DFT results

adlayer of cymene on Ru(10-11), 1.59 nm² cell, cymene: p-cymene / rev-vdW-DF2 (remark: not checked against measurements; a forced packing, past saturation) / adsorption energy per adsorbate averaged over the adlayer, 2.5 per square nanometre, negative if bound -1.82 eV
[Ge(OH)(H2O)3]⁺ cation in water, seesaw-shaped, spin multiplicity 1 / B3LYP-D4/C-PCM with no outer waters / oxygen–hydrogen bond length for the most positive hydrogen 0.974 angstrom / zero-point energy 223.6 kJ mol⁻¹ / CN(Ge) 4
beta-Ga2O3 [C2/m], vacancy of Ga, on the Ga site with 4 O neighbours at a mean 1.84 Å, net spin 2 μB at charge +1 and 1 μB at charge 0 / DFT-r2SCAN (remark: the same atoms are lower as another defect; one charge is never the lowest (negative U); the spin is unsure) / configuration coordinate displacement ΔQ for the +1/0 transition 2.96 amu^½ Å / largest single-atom relaxation between charge states +1 and 0 0.27 angstrom
amorphous InGaZnO4 (cooled at 3 K/ps), Zn atom (bonded to 4 O; 3.41 Å from the defect) at interstitial H (charge -1; as a hydroxyl; nearest metals Ga at 2.4 Å, In at 2.6 Å, Ga at 2.7 Å, Ga at 2.9 Å and Zn at 3.1 Å) / DFT-r2SCAN (remark: such values missed their lab check; a learned potential made the glass; metals trap two of the electrons, and in HSE06 such forms are almost never as stable as charge +1) / ⁶⁷Zn quadrupolar coupling constant C_Q -22.2 MHz / asymmetry parameter η of the electric field gradient tensor 0.39
NO adsorbed on the Cu(111) surface / rev-vdW-DF2 (remark: this method missed its lab check) / adsorption energy E_ads (negative = bound) -1.25 eV / formation energy referenced to gas-phase NH3, H2O and H2 2.97 eV
H-type WSe2/MoSe2 heterobilayer with AbA/CbC stacking (bottom/top), bottom-up stacking notation, uppercase anions, strained into a commensurate 1×1 cell, clamped-ion calculation with symmetric dual-gate doping and 300 K carriers / r2SCAN+rVV10 (remark: not checked against measurements) / electronic free energy relative to AbA BaB stacking with 3×10¹³ holes per cm² 22.08 meV per unit cell / electronic free energy relative to AbA BaB stacking with 1×10¹³ holes per cm² 21.73 meV per unit cell / electronic free energy relative to AbA BaB stacking with 0.3×10¹³ holes per cm² 21.56 meV per unit cell / electronic free energy relative to AbA BaB stacking with no carriers 21.47 meV per unit cell / electronic free energy relative to AbA BaB stacking with 0.3×10¹³ electrons per cm² 21.47 meV per unit cell / electronic free energy relative to AbA BaB stacking with 1×10¹³ electrons per cm² 21.52 meV per unit cell
cubic Laves phase LuIr2, geometry optimized at the r²SCAN level / DFT-HSE06 / ρλ at constant λ 21.7 ×10⁻¹⁶ Ω m²
benzaldehyde adsorbed on amorphous SiO2 with 4.1 OH per nm², coverage 0.69 per nm², reacted: its O on 1 Si, 1 of its C on 1 O, inserted into a surface bond, and in the surface 1 Si-O bond opened / RPBE-D3//r2SCAN+rVV10 (remark: the same calculation in r2SCAN+rVV10 missed its lab check; one small patch, and a learned potential made the glass; the surface is metastable, as it has a lower form; other products may be lower) / reactive adsorption energy E_ads vs. gas-phase adsorbate (more negative = stronger binding) -1.05 eV
alpha-silicon nitride, point defect Ag_i / r2SCAN with HSE06 band edges (remark: a lower state may be missing; a charge may not be stable) / zero-phonon line energy E_ZPL for capture of a hole by the defect with charge 0 4.89 eV / dFC (hole capture, initial charge state 0) 0.86 eV / mean energy of the phonons coupled to hole capture by a centre of charge 0 75 meV / lower-bound Huang-Rhys factor for capture of a hole by the defect with charge 0 11.5 / classical barrier for nonradiative hole capture in charge state 0 4.74 eV / 300 K emission peak width (FWHM) for capture of a VBM hole by the 0 charge state 0.63 eV
ZB indium arsenide, point defect F_As, charge state +2, off-center F, free-carrier scattering neglected, defect concentration 1×10²⁰ cm⁻³ / PBEsol (partly with r2SCAN force constants) + T-matrix and Boltzmann transport (remark: the same calculation in r2SCAN missed its lab check on dopants that give free carriers; the defect's scattering is probably a little low; the host's gap nearly or wholly closes in this functional; rough, as a distortion around the defect is nearly unstable) / 200 K lattice thermal conductivity 9.52 W/mK / 400 K lattice thermal conductivity 5.75 W/mK / 600 K lattice thermal conductivity 4.15 W/mK
amorphous HfO2 with 6.7 OH per nm², N atom (bonded to 2 C and Sn, and to Hf of the surface) of intact adsorbed Sn(NMe2)4, coverage 0.84 per nm² / r2SCAN+rVV10 (remark: one small patch, and a learned potential made the glass; at best metastable, as a reacted form is lower; a bond of the surface opens) / N–C bond length 1.47 angstrom / N–Sn bond length 2.20 angstrom / nitrogen–hafnium bond distance to the surface 2.39 angstrom / Δz above the uppermost heavy atom of the adsorbate-free surface 0.8 angstrom
zinc-blende boron phosphide, point defect Ge_P, -1 charge state, excluding phonon scattering by free carriers / r2SCAN + T-matrix and Boltzmann transport (remark: this method missed its lab check on dopants that give free carriers) / 300 K lattice thermal conductivity at a defect density of 1E17 cm-3 470 W/mK / phononic thermal conductivity at 300 K with 1 × 10¹⁸ defects per cubic centimeter 451 W/mK / κ_lat(300 K) at a defect concentration of 1×10¹⁹ cm⁻³ 360 W/mK / phonon thermal conductivity at 300 K and a defect density of 1 × 10²⁰ cm⁻³ 197 W/mK / lattice thermal conductivity κL (300 K, 1e21 defects/cm³) 75.6 W/mK